Calculated properties

Compound, Space group, experimental value, Theory, Result
molybdenum oxide tetrafluoride, P2_1/c, -, r2SCAN+rVV10, bulk modulus K 17 GPa
Cd4MnTe5, I-4, -, r2SCAN+rVV10, magnetization M 0.00 μ_B/atom
Ti3Zn2Ga, Cmmm, -, DFT (r2SCAN), C11 172 GPa; C12 80.9 GPa; C13 98.6 GPa; C22 171 GPa; C23 101 GPa; C33 156 GPa
CsW3Cl9, P-3, -, r2SCAN+U+rVV10, average electron effective mass 32.00 m_e
RbCeNiS3, Cmcm, -, hybrid DFT (HSE06), theoretical energy band gap 1.56 eV
Sc2Zn3Sn3, Pmmm, -, DFT (r2SCAN), dNN(Zn–Zn) 2.89 Å; Zn–Sn nearest-neighbor distance 2.91 Å; Sc–Sn nearest-neighbor distance 3.00 Å
lithium tantalate, C2/m, "LiTaO3 (R3c): refractive index 2.176 (at 630 nm, in the basal plane, 298 K)", r2SCAN shifted to the HSE06 gap, refractive index at 589 nm at 19° to the c axis 1.94; real part of the refractive index for E ∥ b at 589 nm 2.00; real part of the refractive index at 589 nm with the electric field 20° off the a axis 2.03
Sr3SnS4, I4/mmm, -, r2SCAN+rVV10, mean Bader charge on strontium atoms 1.52 e; mean Bader charge on tin atoms 1.01 e; mean Bader charge on sulfur atoms -1.39 e